First-principles data

## B3 aluminum arsenide
PBEsol results
lattice constant a: 5.681 Å
ρ_calc: 3.692 g cm⁻³
mean NN distance: 2.460 Å
mean interatomic distance between arsenic and its 4 nearest neighbouring atoms: 2.460 Å
observed: a = 5.66 Å (298 K), density = 3.7 g/cm³ (zincblende, 298 K)

## AlB3N4 in P-43m
PBEsol results
lattice constant a: 3.819 Å
ρ_calc: 3.442 g cm⁻³
mean NN distance: 1.637 Å

## NaCl-type lanthanum phosphide, at 4 GPa
PBEsol results
lattice constant a: 5.886 Å
ρ_calc: 5.534 g cm⁻³
mean NN distance: 2.943 Å
minimum distance from La to its nearest neighbors: 2.943 Å
longest La bond length in the first coordination shell: 2.943 Å
(V − V_0)/V_0: -4.577 %
observed: LaP (B1, Fm-3m) at ambient pressure: a = 6.035 Å; LaP (Fm-3m) at ambient pressure: density = 5.22 g/cm³

## ScAlN2 in P-4m2, +1% biaxial strain in the (001) plane
PBEsol results
lattice constant a: 3.285 Å
c-axis length: 4.583 Å
ρ_calc: 3.356 g cm⁻³
mean NN distance: 1.972 Å
minimum distance from Al to its nearest neighbors: 1.939 Å
longest Al bond length in the first coordination shell: 1.939 Å